Computed values

When the point defect Te_O in m-HfO2 (on the O site with 4 Hf neighbours at a mean 2.20 Å, net spin 1 μB at charge +5 and 0 μB at charge +4, in a metastable form at charge +5) is calculated with DD-r2SCAN (remark: it has rearranged away from the named sites; one charge is never the lowest (negative U); an unsure charge correction), the (5+/4+) level relative to the valence band maximum is 1.12 eV and the (5+/4+) level's depth below the conduction band minimum is 5.46 eV.
When the point defect As_Hf in ordered Hf0.5Zr0.5O2 in P21 (an ordered alloy) is calculated with G0W0@r2SCAN + r2SCAN relaxation energies (remark: the host's gap may be too narrow; not converged with the cell's size; not checked against measurements), the (+/−) level relative to the valence band maximum is 2.56 eV.
When the point defect Pt_Ta in B-Ta2O5 in C2/c is calculated with HSE06 (remark: spin-orbit coupling matters here, and is left out; less sure for a partly filled d or f shell; a charge may not be stable; the host's gap is unsure), the (−/2−) level relative to the valence band maximum is 3.64 eV, the (−/2−) level's depth below the conduction band minimum is 1.12 eV, the (2−/3−) level relative to the valence band maximum is 3.77 eV and the (2−/3−) level's depth below the conduction band minimum is 0.99 eV.
When the H_i-H_i complex in rhombohedral LaAlO3 (in its lowest form at each charge) is calculated with HSE06 (remark: not checked against measurements), the (2+/0) level relative to the valence band maximum is 3.37 eV.
We ran DD-r2SCAN on the point defect P_O in alpha-Al2O3 (net spin 0 μB at charge +3 and 1 μB at charge +2, in a metastable form at charge +2) (remark: it has rearranged away from the named sites; one charge is never the lowest (negative U)) and found that its (3+/2+) level relative to the valence band maximum is 5.71 eV and its (3+/2+) level's depth below the conduction band minimum is 4.44 eV.
When the point defect Ni_i in 2H-WS2 is calculated with G0W0@r2SCAN + r2SCAN+rVV10 relaxation energies (remark: a lower state may be missing; less sure for a partly filled d or f shell; not converged with the cell's size; not checked against measurements), the (+/0) level relative to the valence band maximum is 0.03 eV.
When the point defect S_Si in zinc-blende Si0.5Ge0.5 (an ordered alloy, net spin 1 μB at charge +1 and 0 μB at charge 0) is calculated with DD-r2SCAN, the (+/0) level relative to the valence band maximum is 0.73 eV and the (+/0) level's depth below the conduction band minimum is 0.37 eV.
We ran HSE06 on the v_C-v_C complex in 4H-SiC (on the quasi-cubic site of C and the quasi-cubic site of C, net spin 1 μB at charge -1 and 0 μB at charge -2) and found that its (−/2−) level relative to the valence band maximum is 2.80 eV and its (−/2−) level's depth below the conduction band minimum is 0.34 eV.
We ran dielectric-dependent range-separated hybrid r2SCAN on an in-layer sulfur interstitial in freestanding single-layer 2H-MoS2 biaxially stretched by 2% (remark: the same atoms are lower as another defect; a charge is only barely stable; such values missed their lab check) and found that its (2+/+) level relative to the valence band maximum is 0.05 eV, its (2+/+) level's depth below the conduction band minimum is 2.19 eV and its (+2/+1) transition level referenced to vacuum is -6.46 eV.
When Zr monovacancy in a freestanding 1T-phase ZrS2 monolayer is calculated with HSE06 (remark: one charge is never the lowest in HSE06 (negative U); such values missed their lab check), the (0/−) level relative to the valence band maximum is 2.03 eV, the (0/−) level's depth below the conduction band minimum is 0.02 eV, the (0/-1) transition level referenced to vacuum is -5.08 eV, the (−/2−) level relative to the valence band maximum is 1.25 eV, the (−/2−) level's depth below the conduction band minimum is 0.81 eV and the (-1/-2) transition level referenced to vacuum is -5.86 eV.
We ran HSE06 on the point defect Au_i in ZnInGaO4 in R3m (remark: a lower state may be missing; the guest may have taken a host atom's site; spin-orbit coupling matters here, and is left out; less sure for a partly filled d or f shell; the host's gap may be too narrow; this method missed its lab check) and found that its (3+/+) level relative to the valence band maximum is 0.94 eV and its (3+/+) level's depth below the conduction band minimum is 2.10 eV.
We ran r2SCAN on interstitial Ir in beta-Si3N4 in P63/m (net spin 1 μB at charge -2 and 0 μB at charge -3, in a metastable form at charge -2) (remark: one charge is never the lowest (negative U); this method missed its lab check) and found that its (2−/3−) level relative to the valence band maximum is 3.20 eV and its (2−/3−) level's depth below the conduction band minimum is 1.79 eV.
When the point defect B_Mg in rock-salt MgO (in its lowest form at each charge) is calculated with r2SCAN (remark: not checked against measurements), the (0/−) level relative to the valence band maximum is 5.44 eV, the ∂(ε(0/-1) − E_VBM)/∂P is 51 meV/GPa and the pressure coefficient of the depth of the (0/-1) charge transition level below the conduction band edge is 10 meV/GPa.
We ran HSE06 on r2SCAN geometries on aluminum interstitial in amorphous HfSiO4 (mean over cells' lowest sites) (remark: not checked against measurements; a learned potential made the glass; a charge between them is left out, as it didn't stay on the guest) and found that its (3+/+) level relative to the valence band maximum is 4.17 eV.
We ran r2SCAN with HSE06 band edges on the point defect Si_i in B4C in Cm (remark: a lower state may be missing; an unsure finite-size correction; the host's gap may be too narrow) and found that its (4+/2+) level relative to the valence band maximum is 0.79 eV and its (4+/2+) level's depth below the conduction band minimum is 3.01 eV.
We ran HISS on the Ge_Si-v_Si complex in diamond cubic Si (net spin 1 μB at charge -1 and 0 μB at charge -2, in a metastable form at charge -1) (remark: this method missed its lab check) and found that its (−/2−) level relative to the valence band maximum is 1.35 eV and its (−/2−) level's depth below the conduction band minimum is 0.07 eV.
When the point defect Cd_Si in ordered Ge0.25Si0.75 in P-4m2 (an ordered alloy, on the 2g site with 2 Si + 2 Ge neighbours at a mean 2.38 Å) is calculated with DD-RSH-CAM (remark: a charge may not be stable; may be too deep; this method missed its lab check), the (−/2−) level relative to the valence band maximum is 0.76 eV and the (−/2−) level's depth below the conduction band minimum is 0.13 eV.
We ran dielectric-dependent range-separated hybrid r2SCAN on P_S defect in a free-standing 1T-HfS2 monolayer (remark: such values missed their lab check) and found that its (2+/+) level relative to the valence band maximum is 0.48 eV, its (2+/+) level's depth below the conduction band minimum is 2.57 eV, its (+2/+1) transition level referenced to vacuum is -7.01 eV, its (+/−) level relative to the valence band maximum is 1.16 eV, its (+/−) level's depth below the conduction band minimum is 1.89 eV and its (+1/-1) transition level referenced to vacuum is -6.33 eV.
We ran DD-r2SCAN on the point defect Cr_Al in wurtzite AlN in P63mc (in its lowest form at each charge) (remark: not checked against measurements) and found that its (+/0) level relative to the valence band maximum is 2.80 eV, its ∂(ε(+1/0) − E_VBM)/∂P is 14 meV/GPa and its pressure coefficient of the depth of the (+1/0) charge transition level below the conduction band edge is 30 meV/GPa.
We ran HSE06 on the point defect Ta_Li in ferroelectric LiNbO3 in R3c (remark: spin-orbit coupling matters here, and is left out; less sure for a partly filled d or f shell; the host's gap is unsure) and found that its (4+/3+) level relative to the valence band maximum is 4.13 eV, its (4+/3+) level's depth below the conduction band minimum is 1.10 eV, its (3+/2+) level relative to the valence band maximum is 4.55 eV and its (3+/2+) level's depth below the conduction band minimum is 0.68 eV.
We ran HSE06 on the F_O-v_Si complex in α-quartz SiO2 (in its lowest form at each charge) (remark: not checked against measurements) and found that its (0/−) level relative to the valence band maximum is 3.60 eV.
We ran DD-r2SCAN on the In_Ga-v_Ga complex in monoclinic Ga2O3 (in its lowest form at each charge) (remark: not checked against measurements) and found that its (−/2−) level relative to the valence band maximum is 2.95 eV, its ∂(ε(-1/-2) − E_VBM)/∂P is 13 meV/GPa and its pressure coefficient of the depth of the (-1/-2) charge transition level below the conduction band edge is 32 meV/GPa.
We ran r2SCAN with HSE06 band edges on the point defect Ni_i in ferroelectric LiTaO3 in R3c (remark: a lower state may be missing; less sure for a partly filled d or f shell; the host's gap is unsure) and found that its (2+/0) level relative to the valence band maximum is 4.26 eV and its (2+/0) level's depth below the conduction band minimum is 1.18 eV.
When interstitial Cu in B-Nb2O5 in C2/c is calculated with HSE06 (remark: a lower state may be missing; a less sure level; may be too deep; less sure for a partly filled d or f shell; the host's gap is unsure; this method missed its lab check), the (+/0) level relative to the valence band maximum is 4.06 eV and the (+/0) level's depth below the conduction band minimum is 0.11 eV.